Computed values

Task: estimate the HSE06-D3(BJ)//r²SCAN+rVV10 result for the reaction BH2* → BH* + H* (decomposition of an adsorbed fragment; the group's H moves to a surface Ge atom that is three or more bonds from its site, and its B atom bonds to a surface Ge atom that is two bonds from its site) at the two atoms of one dimer (Ge-BH2 and Ge-H) on otherwise clean Ge(001)-2x1 strained in plane by −1.5% (A = 2.48 nm² per surface cell) (remark: not checked against measurements; the surface rearranged as it relaxed).
Answer: reaction energy (to the product, at the best site found) 0.08 eV

Task: estimate the r2SCAN result for an O atom (bonded to 3 Ga; 3.35 Å from the defect) at an O vacancy (charge 0; the missing O was bonded to 2 Ga and 1 Zn; nearest metals Ga at 1.6 Å, Ga at 1.7 Å, Zn at 2.6 Å, Ga at 3.0 Å and Ga at 3.3 Å) in amorphous Ga-Zn oxide (Ga:Zn = 5:1) (remark: such values missed their lab check; a learned potential made the glass).
Answer: quadrupole coupling C_Q of ¹⁷O 4.99 MHz and field-gradient asymmetry η 0.87

Q: What does DD-PBE0 on HSE06 geometries give for Zn on Ti's site in anatase TiO2 in I41/amd (charge -1, spin 1/2, about C2v symmetry, nucleus: Ti with 6 O at 1.84 to 2.07 Å, 2.07 Å from the atom with the most spin, mean of 2 alike) (remark: this charge is never the stable one)?
A: The isotropic ⁴⁷Ti hyperfine coupling a is 3.12 MHz, the axial ⁴⁷Ti hyperfine coupling b (A∥ = a + 2b) is -0.18 MHz, the quadrupole coupling eQVzz/h of ⁴⁷Ti is 18.0 MHz and the net spin on the atom (in its Voronoi cell) is -0.022 electrons.

Task: estimate the r²SCAN+rVV10//rev-vdW-DF2 result for the elementary step SiCl3CH3* → CH3* + SiCl3* over Mo/Si-terminated MoSi2(110) (tetragonal phase) (remark: the same calculation in rev-vdW-DF2 missed its lab check; DFT didn't follow the whole path).
Answer: activation barrier from the adsorbed reactant 1.70 eV and energy of the transition state relative to the gas-phase reactant 0.14 eV

Task: estimate the PBEsol result for the band of the Al-Cl stretch of Cl bonded to Al and Mo (mixed with the antisymmetric Mo-Cl stretch of Cl bonded to Al and Mo; Al-Mo stretch of Mo bonded to four Al and four Cl; 3 modes per cell) at the reacting site before the step MoCl4* → MoCl3* + Cl* (earlier: MoCl5 dissociates at its bond to Cl) on clean (111) surface of aluminum (in-plane cell area of 1.1 nm²).
Answer: mean length of the stretching bonds 2.340 Å

Q: What does RPBE//rev-vdW-DF2 give for MoOCl3* → MoOCl2* + Cl* on Mo(110) precovered with 10.7 CO/nm² (in-plane cell area 1.12 nm²) (remark: an adsorbed state may be short-lived; it may split as it lands; the saddle has no imaginary mode on a rigid slab; the reactant is unbound in this method, so this means little; the top lies below the separated reactants or products)?
A: The activation barrier from the adsorbed reactant is -0.02 eV.

Q: What does HSE06 give for Li on Ga's site next to Si on Ga's site in β-Ga2O3 in C2/m (charge 0, spin 1/2, on the Ga site with 4 O at a mean 1.84 Å and the Ga site with 4 O at a mean 1.84 Å, about C1 symmetry, nucleus: O with 3 Ga at 1.85 to 1.99 Å, 2.53 Å from the atom with the most spin)?
A: The isotropic ¹⁷O hyperfine coupling a is -28.5 MHz, the axial ¹⁷O hyperfine coupling b (A∥ = a + 2b) is -20.0 MHz, the quadrupole coupling eQVzz/h of ¹⁷O is 3.87 MHz, the field-gradient asymmetry η is 0.01, the net spin on the atom (in its Voronoi cell) is 0.112 electrons and the net s spin on the atom (in its PAW sphere) is 0.004 electrons.

Q: What does r²SCAN with HSE06 band edges give for the point defect Er(Li) in ferroelectric lithium niobate in #161 (remark: a further charge may be stable)?
A: The highest stable charge is 2 e and the lowest stable charge is 0.00 e.